rhombohedral Sn2GeSi5 (R3m)
functional: r2SCAN
enthalpy of formation: 0.1 eV per atom

TaIr (Cmcm)
functional: rSCAN
enthalpy of formation: -0.7 eV per atom

BaMoO4 (Cmcm)
functional: LDA
remark: doubtful: it includes the strain energy of another functional's geometry
enthalpy of formation: -2.8 eV per atom
lab value: BaMoO4 (I41/a): formation enthalpy = -373.8 kcal/mol (298 K)

hexagonal WPtMo2S8 (P-6m2)
functional: rVV10
enthalpy of formation: -0.7 eV per atom